{"compound": "4H-SiC", "space_group": "P63mc", "system": "Ti on Si's site next to interstitial H, on the quasi-cubic site of Si, net spin 1 μB at charge 0 and 0 μB at charge -1, in a metastable form at charge 0", "method": "r2SCAN meta-GGA", "remark": "one charge is never the lowest (negative U); from an extrapolated curve; such barriers missed their lab check, and real ones can be far lower", "classical capture barrier from the configuration-coordinate curves (hole capture at charge -1) [eV]": 0.03}
{"compound": "β-Ga2O3", "space_group": "C2/m", "system": "N on O's site next to interstitial H, on the O site with 3 Ga neighbours at a mean 1.91 Å, net spin 1 μB at charge +3 and 0 μB at charge +2, in a metastable form at charge +2", "method": "HISS", "remark": "the pair isn't bound at some charges; such barriers missed their lab check, and real ones can be far lower", "classical capture barrier from the configuration-coordinate curves (electron capture at charge +3) [eV]": 0.36, "Marcus capture barrier (electron capture at charge +3) [eV]": 0.13}
{"compound": "anatase TiO2", "space_group": "I41/amd", "system": "copper atom occupying a titanium lattice site, μ_tot(q = +2) = 5 μB, μ_tot(q = +1) = 4 μB", "method": "HSE06 hybrid DFT", "remark": "the same atoms are lower as another defect; from an extrapolated curve; such barriers missed their lab check, and real ones can be far lower", "classical capture barrier from the configuration-coordinate curves (electron capture at charge +2) [eV]": 1.37, "Marcus capture barrier (electron capture at charge +2) [eV]": 0.90}